PET-OMAD-S (machine-learned potential) run on Ti2NbAl5 [#25] finished: heat of formation = -0.39 eV atom⁻¹